Computed values

formula; symmetry; case; theory; remark; formation energy [eV per atom]
cubic Zr3TaC4; Pm-3m; -; r2SCAN; -; -0.93
LaIn0.125Sc0.875O3; Pnma; random alloy; r2SCAN; -; -3.70
CaLuAlO4; Pnma; statistically disordered mixed crystal; r2SCAN; -; -3.40
GdNi0.5Fe0.5O3; Pnma; statistically disordered mixed crystal; r2SCAN+U; -; -2.62
Pb0.486Ge0.514Te; Fm-3m; random alloy; r2SCAN+rVV10; The cell didn't keep the structure that is given, since the atoms of one kind of site moved 0.15 Å together, so its values are those of a distorted form; -0.23
β-CuGaO2; -; -; r2SCAN; -; -1.34
Sr(Rh0.25Ir0.75)2; Fd-3m; statistically disordered mixed crystal; r2SCAN; -; -0.32
V0.75Rh0.25O2; Pmma; random alloy; r2SCAN+U; The cell didn't keep the structure that is given, since the atoms of one kind of site moved 0.17 Å together, so its values are those of a distorted form; -2.10
La0.5Y0.5PtAl; Pnma; statistically disordered mixed crystal; r2SCAN; -; -1.17
AlSbAs (As fraction 0.109); F-43m; statistically disordered mixed crystal; r2SCAN+rVV10; -; -0.27
Co0.746Pt0.254; Fm-3m; statistically disordered mixed crystal; r2SCAN; -; -0.03
monoclinic TiGe2O6; C2/c; -; r2SCAN; -; -2.27